First-principles data

GaGeBr in Cmcm, No. 63 by r2SCAN+rVV10 -> bulk modulus 27 GPa
C4H10N4O6 in P21/c, No. 14 by r2SCAN+rVV10 -> bulk modulus 22 GPa
Ru2CuBa3O9 in P21/m, No. 11 by r2SCAN -> bulk modulus 109 GPa
Rh9FeSc2 in P4/mmm, No. 123 by r2SCAN -> bulk modulus 216 GPa
Fe3Pt5 in Cmmm by r2SCAN -> bulk modulus 230 GPa
V2Sr3O8 in R-3m, No. 166 by r2SCAN -> bulk modulus 91 GPa
GaCoLa3S7 in P63, No. 173 by r2SCAN -> bulk modulus 58 GPa
Al4Ni2ScCa in Amm2, No. 38 by r2SCAN -> bulk modulus 88 GPa